Within r2SCAN, HfCuSiP [No. 129] is found to have an average interband dielectric loss factor ε″ over the 800–2500 nm band of 26.
Within r2SCAN, Hf3Mn3Ge2Si [P-62m] is found to have an average interband dielectric loss factor ε″ over the 800–2500 nm band of 31.
La₄PtAsS₂ [No. 10] was studied in r2SCAN+rVV10, where its average interband dielectric loss factor ε″ over the 800–2500 nm band equals 16.
ThRu₃B₂ [No. 191] was studied in r2SCAN, where its average interband dielectric loss factor ε″ over the 800–2500 nm band equals 33.